formula & symmetry & case & functional & remark & result \\
\hline
Ti$_5$Si$_3$ & P6$_3$/mcm, #193 & Ta diffusion via vacancies, on Ti's site, paired with a vacancy of Ti, rich limits set by the pure elements or spontaneous vacancies, ignoring other compounds & PBEsol on r2SCAN geometries & the same calculation in r2SCAN missed its lab check; diffusion in real samples may be far faster & activation energy of diffusion with equilibrium vacancies (Ti-rich) 6.08 eV; activation energy of diffusion with equilibrium vacancies (Si-rich) 4.74 eV \\
Si-doped (11$\bar{2}$2)[1$\bar{1}$00] symmetric tilt GB in hcp Ru & - & substituting for Ru 1.2 Å from the boundary plane, one solute atom per 0.95 nm² & r2SCAN meta-GGA & this method missed its lab check & segregation energy from a substitutional site in bulk Ru (negative if bound) -0.33 eV \\
O interstitial in amorphous In-Zn-O (In:Zn = 1:5) & - & at a site where it rests at charge 0 as a peroxide ion, with O bonded to In at 2.19 Å, Zn at 2.32 Å, and O bonded to Zn at 1.99 Å, Zn at 2.02 Å, In at 2.34 Å & DD-PBE0 & a learned potential made the glass; not checked against measurements, and a related check on crystals missed; a single hole may be bound too weakly; one site in one model; includes a lasting rearrangement of the glass & transition level below conduction band (0/-1) 1.33 eV; transition level above valence band (0/-1) 1.43 eV \\
4H-SiC & P63mc & W on Si's site, 4H polytype, charge -1, spin 3/2, on the hexagonal site of Si, about C3v symmetry, nucleus: C with 4 Si at 1.88 to 1.91 Å, 4.74 Å from the atom with the most spin, mean of 3 alike & DD-PBE0 on HSE06 geometries & - & isotropic ¹³C hyperfine coupling a 11.7 MHz; axial ¹³C hyperfine coupling b (A∥ = a + 2b) 0.57 MHz; net spin on the atom (in its Voronoi cell) 0.021 electrons \\
substrate-free Hf$_{0.5}$Zr$_{0.5}$O$_2$ film with a thickness of 6 cation layers, cut parallel to the (010) plane of the polar Pca21 crystal & - & polar axis c, Hf and Zr in alternate planes, with 2 NH3 taken up on each face per 27 Å² cell & one-shot HSE06 on r2SCAN+rVV10 orbitals and geometries & this method missed its lab check; sensitive to the arrangement of H; the k-mesh can miss a band edge & ionisation energy (from the bulk band edge, mean of both faces) 5.27 eV \\
unpassivated, adsorbate-free Ge(001) surface, 2×1 & - & reaction As4(g) → As4* (adsorption of a growth species), 2.56 nm² cell & r2SCAN+rVV10 & not checked against measurements & adsorption energy (negative if bound) -1.40 eV \\
Si$_2$CN$_4$ & Aea2, #41 & $\mathrm{O_{N}}$ defect, on the 8b site with 1 C neighbours at a mean 1.21 Å & r2SCAN with HSE06 band edges & the host's gap may be too narrow; this method missed its lab check & transition level above valence band (+1/0) 2.69 eV; transition level below conduction band (+1/0) 3.08 eV; transition level above valence band (0/-1) 3.40 eV; transition level below conduction band (0/-1) 2.37 eV \\
an N vacancy near the interface of SiO2 on Si3N4 & - & 3.6 Å into the amorphous Si3N4 from interface 2, at a site bonded to 3 Si & TASK & one site in one model; not converged with the cell's size; the same calculation in HSE06 missed its lab check & effective correlation energy U (charge 0) 1.52 eV \\
isolated neutral Si–Sb diatomic system & - & lowest electronic state found, positive if the Sb end is positive & scalar-relativistic r2SCAN & - & dipole moment (0.7 Å apart) 1.60 D; dipole moment (0.8 Å apart) 2.07 D; dipole moment (0.9 Å apart) 1.55 D; dipole moment (1 Å apart) 1.08 D; dipole moment (1.1 Å apart) 0.74 D; dipole moment (1.2 Å apart) 0.50 D \\
Cu2O(100) with 5.6 bridging OH per nm² (a model of copper's native oxide) & - & HfCl4 adsorbed on a full inhibitor layer of (dimethylamino)trimethylsilane (bound by SiMe3(NMe2) + H* → SiC3H9* + C2H7N; 2.8 per nm²), less one molecule per cell,, 1.43 nm² cell & HSE06-D3(BJ)//r2SCAN+rVV10 & not checked against measurements; includes a rearrangement of the surface & molecular adsorption energy (negative if bound) -1.71 eV \\
a-SiO$_2$ with a surface OH coverage of 4.1 per nm² & - & reaction O-H* + Ru(chd)(CO)3 → O-Ru(CO)3(chd·H)* (Ru(chd)(CO)3 = tricarbonyl(1,3-cyclohexadiene)ruthenium) at a full inhibitor layer of trimethoxy(propyl)silane (bound by Si(nPr)(OMe)3 + H* → SiC5H13O2* + CH4O; 2.8 per nm²), 1.45 nm² cell, gas at 10 Pa & transition-state theory on r2SCAN+rVV10 & not checked against measurements; from a constrained structure, not a true saddle; one patch of a glass that a learned potential made; the final products' energy is unknown; the slab has a lower form; with estimated vibrations & log10 of the net rate per site in s⁻¹, ignoring competing reactions (150 °C) -62.7; log10 of the net rate per site in s⁻¹, ignoring competing reactions (250 °C) -51.0; log10 of the net rate per site in s⁻¹, ignoring competing reactions (350 °C) -43.1 \\
a-Al$_2$O$_3$ with a surface OH coverage of 7.2 per nm² & - & MoCl5 adsorbed on a full inhibitor layer of 1,3-diisopropylimidazol-2-ylidene (bound by IiPr → IiPr*; 0.9 per nm²), 1.11 nm² cell & transition-state theory on HSE06-D3(BJ)//r2SCAN+rVV10 & not checked against measurements; one patch of a glass that a learned potential made; the slab has a lower form; with estimated vibrations & Arrhenius activation energy of molecular desorption (400 °C) 2.08 eV; log10 of the rate constant of molecular desorption in s⁻¹ (250 °C) -0.6; log10 of the rate constant of molecular desorption in s⁻¹ (400 °C) 3.9; log10 of the rate constant of molecular desorption in s⁻¹ (550 °C) 6.7 \\